DFT results

Task: estimate the DFT (PBEsol) result for BaCuSO [Pmmm].
Answer: atomic volume 19.5 Å³/atom

Task: estimate the HSE06+D3 result for InAlS2Se [Cmc21].
Answer: atomic volume 23.6 Å³/atom

Q: What does MACE-MPA-0 (machine-learned potential) give for Ca2Zn4AlSn3 [C222]?
A: The atomic volume is 22.7 Å³/atom.

Task: estimate the r2SCAN meta-GGA result for U3ReO12 [Im-3m].
Answer: atomic volume 16.9 Å³/atom

Task: estimate the MACE-MPA-0 (machine-learned potential) result for La4Zn4Si3Ge [C2].
Answer: atomic volume 22.7 Å³/atom

Task: estimate the PET-MAD-S 1.6+D3(BJ) (machine-learned potential) result for MgCdSn2F12 [I4/mmm].
Answer: atomic volume 17.5 Å³/atom

Q: What does MACE-MPA-0 (machine-learned potential) give for Ho2CF2 [P-3m1]?
A: The atomic volume is 14.7 Å³/atom.

Task: estimate the PET-OMAD-S (machine-learned potential) result for BaAg3Sb2 [C2/m].
Answer: atomic volume 24.9 Å³/atom

Task: estimate the r2SCAN meta-GGA result for BaEuH2Cl2 [Imma].
Answer: atomic volume 21.1 Å³/atom

Q: What does PET-OMat-S (machine-learned potential) give for AgTeI [C2/m]?
A: The atomic volume is 34.5 Å³/atom.

Q: What does DFT (PBEsol) give for Pd2NiAu [P4/mmm]?
A: The atomic volume is 14.2 Å³/atom.

Task: estimate the optB88-vdW result for SnPbSeTe [I-4m2].
Answer: atomic volume 31.5 Å³/atom

Task: estimate the MACE-MPA-0 (machine-learned potential) result for BaGa2Te4 [Cccm].
Answer: atomic volume 37.0 Å³/atom

Q: What does PET-OMat-S (machine-learned potential) give for Ti4AlSiC2 [P-6m2]?
A: The atomic volume is 13.5 Å³/atom.

Q: What does r2SCAN meta-GGA give for FeOsIn6 [Pmn21]?
A: The atomic volume is 21.8 Å³/atom.

Task: estimate the PET-MAD-S 1.6 (machine-learned potential) result for Zr10ZnCdPb6 [P-31m].
Answer: atomic volume 22.5 Å³/atom